Compound, Symmetry, Theory, Result
PbSb2O6-type O₆Sb₂Sr, P-31m, r2SCANh, ε_∞ 3.13; wavenumber of the lowest optical phonon at the Γ point 127 cm-1; highest Γ-point phonon frequency including LO–TO splitting 711 cm-1
Ag₂BaS₄Si, I222, r²SCAN, ε_∞ 5.74
O₇Sb₂Sr₂ weberite, -, r²SCAN, ε_∞ 3.70; wavenumber of the lowest optical phonon at the Γ point 60 cm-1; highest Γ-point phonon frequency including LO–TO splitting 776 cm-1; mean infrared-active phonon frequency 133 cm-1
In₄Se₄Sn, Pa-3, r²SCAN, ε_∞ 8.93
IrO₄Sr, C2/c, "HSE06, on the structure from r2SCAN", ε_∞ 4.96
Ca₂FeLiN₂, P4₂/mnm, "HSE06, on the structure from r2SCAN", ε_∞ 6.30
AlCdSbTe, R3m, HSE06, ε_∞ 8.66; wavenumber of the lowest optical phonon at the Γ point 41 cm-1; highest Γ-point phonon frequency including LO–TO splitting 322 cm-1
AlCuTe₂, I-42d, r²SCAN, ε_∞ 8.57; wavenumber of the lowest optical phonon at the Γ point 61 cm-1; highest Γ-point phonon frequency including LO–TO splitting 330 cm-1